Computed values

gaseous CH2FO, name: fluoromethoxy radical
functional: binary-encounter-Bethe (BEB) theory on G0W0 levels//ωB97X-D3(BJ)
remark: not checked against measurements
electron ionization (EI) cross-section peak energy: 102 eV

gaseous SnCl2(py), name: dichloro(pyridine)tin
functional: binary-encounter-Bethe (BEB) theory on G0W0 levels//ωB97X-D3(BJ)
remark: not checked against measurements
electron ionization (EI) cross-section peak energy: 67 eV

gaseous Si(SiMe3)Cl2, name: dichloro(trimethylsilyl)silicon
functional: binary-encounter-Bethe (BEB) theory on G0W0 levels//ωB97X-D3(BJ)
remark: not checked against measurements
electron ionization (EI) cross-section peak energy: 66 eV

gaseous AsH2(OMe), name: methoxyarsine
functional: binary-encounter-Bethe (BEB) theory on G0W0 levels//ωB97X-D3(BJ)
remark: not checked against measurements
electron ionization (EI) cross-section peak energy: 72 eV

gaseous GeH3(iPr), name: isopropylgermane
functional: binary-encounter-Bethe (BEB) theory on G0W0 levels//ωB97X-D3(BJ)
remark: not checked against measurements
electron ionization (EI) cross-section peak energy: 67 eV

gaseous Ga(NCO), name: (isocyanato)gallium
functional: binary-encounter-Bethe (BEB) theory on G0W0 levels//ωB97X-D3(BJ)
remark: not checked against measurements
electron ionization (EI) cross-section peak energy: 84 eV

gaseous SnCl2(OH2), name: aquadichlorotin
functional: binary-encounter-Bethe (BEB) theory on G0W0 levels//ωB97X-D3(BJ)
remark: not checked against measurements
electron ionization (EI) cross-section peak energy: 66 eV

gaseous SnF3(NH2), name: amidotrifluorotin
functional: binary-encounter-Bethe (BEB) theory on G0W0 levels//ωB97X-D3(BJ)
remark: not checked against measurements
electron ionization (EI) cross-section peak energy: 99 eV

gaseous GeH2(iBu), name: dihydrido(isobutyl)germanium
functional: binary-encounter-Bethe (BEB) theory on G0W0 levels//ωB97X-D3(BJ)
remark: not checked against measurements
electron ionization (EI) cross-section peak energy: 66 eV

gaseous SbH2Ph, name: dihydrido(phenyl)antimony
functional: binary-encounter-Bethe (BEB) theory on G0W0 levels//ωB97X-D3(BJ)
remark: not checked against measurements
electron ionization (EI) cross-section peak energy: 66 eV

gaseous Si(NH2)(OMe)2, name: amidodimethoxosilicon
functional: binary-encounter-Bethe (BEB) theory on G0W0 levels//ωB97X-D3(BJ)
remark: not checked against measurements
electron ionization (EI) cross-section peak energy: 78 eV

gaseous Al(CH2Ph)Cl2, name: (benzyl)dichloroaluminium
functional: binary-encounter-Bethe (BEB) theory on G0W0 levels//ωB97X-D3(BJ)
remark: not checked against measurements
electron ionization (EI) cross-section peak energy: 70 eV

gaseous Ga(OH)3, name: trihydroxogallium
functional: binary-encounter-Bethe (BEB) theory on G0W0 levels//ωB97X-D3(BJ)
remark: not checked against measurements
electron ionization (EI) cross-section peak energy: 96 eV

gaseous Ga(GeH3)Cl2, name: dichloro(germyl)gallium
functional: binary-encounter-Bethe (BEB) theory on G0W0 levels//ωB97X-D3(BJ)
remark: not checked against measurements
electron ionization (EI) cross-section peak energy: 66 eV

gaseous GaMe(NHtBu), name: (tert-butylamido)(methyl)gallium
functional: binary-encounter-Bethe (BEB) theory on G0W0 levels//ωB97X-D3(BJ)
remark: not checked against measurements
electron ionization (EI) cross-section peak energy: 72 eV

gaseous SiH3(NCO), name: (isocyanato)silane
functional: binary-encounter-Bethe (BEB) theory on G0W0 levels//ωB97X-D3(BJ)
remark: not checked against measurements
electron ionization (EI) cross-section peak energy: 79 eV

gaseous SiMe3(tBu), name: (tert-butyl)trimethylsilane
functional: binary-encounter-Bethe (BEB) theory on G0W0 levels//ωB97X-D3(BJ)
remark: not checked against measurements
electron ionization (EI) cross-section peak energy: 70 eV

gaseous N2H2, name: diazene
functional: binary-encounter-Bethe (BEB) theory on G0W0 levels//ωB97X-D3(BJ)
remark: not checked against measurements
electron ionization (EI) cross-section peak energy: 85 eV

gaseous SiBr4, name: silicon tetrabromide
functional: binary-encounter-Bethe (BEB) theory on G0W0 levels//ωB97X-D3(BJ)
remark: not checked against measurements
electron ionization (EI) cross-section peak energy: 61 eV

gaseous BMe3(thf), name: trimethyl(tetrahydrofuran)boron
functional: binary-encounter-Bethe (BEB) theory on G0W0 levels//ωB97X-D3(BJ)
remark: not checked against measurements
electron ionization (EI) cross-section peak energy: 74 eV

gaseous SiEt(OMe)3, name: ethyltrimethoxysilane
functional: binary-encounter-Bethe (BEB) theory on G0W0 levels//ωB97X-D3(BJ)
remark: not checked against measurements
electron ionization (EI) cross-section peak energy: 80 eV

gaseous BCl2(NHMe), name: dichloro(methylamino)borane
functional: binary-encounter-Bethe (BEB) theory on G0W0 levels//ωB97X-D3(BJ)
remark: not checked against measurements
electron ionization (EI) cross-section peak energy: 72 eV

gaseous InMeCl2, name: dichloro(methyl)indium
functional: binary-encounter-Bethe (BEB) theory on G0W0 levels//ωB97X-D3(BJ)
remark: not checked against measurements
electron ionization (EI) cross-section peak energy: 72 eV

gaseous SiCl2I, name: dichloroiodosilyl radical
functional: binary-encounter-Bethe (BEB) theory on G0W0 levels//ωB97X-D3(BJ)
remark: not checked against measurements
electron ionization (EI) cross-section peak energy: 61 eV